Computed values

GeHgMgS4(110) surface (I-4), against: ZnO by band alignment (HSE06, as a correction to r2SCAN+rVV10) -> barrier for electrons from ZnO by HSE06 0.04 eV, barrier for holes from ZnO by HSE06 0.08 eV, limiting barrier from ZnO by HSE06 0.04 eV